Calculated properties

1. N_O in amorphous In-Zn oxide (In:Zn = 5:1), site: O, original bonds: O–Zn 1.86 Å, O–Zn 1.98 Å, O–In 2.04 Å: r2SCAN meta-GGA (remark: a learned potential made the glass; not checked against measurements, and a related check on crystals missed; one site in one model; in a larger cell the conduction band may take its electrons) energy of the oxygen vacancy filling reaction with half a molecule of N2 (defect charge 0 unfilled and -1 filled, Fermi level at the conduction band minimum, negative if favoured) 2.69 eV, energy of the oxygen vacancy filling reaction with half a molecule of N2 (defect charge +2 unfilled and -1 filled, Fermi level at the conduction band minimum, negative if favoured) 2.28 eV
2. AlLu2Si2 (space group #71), r²SCAN geometry, a < b < c setting: HSE06 hybrid DFT Fermi velocity averaged over the Fermi surface 6.87 ×10⁵ m/s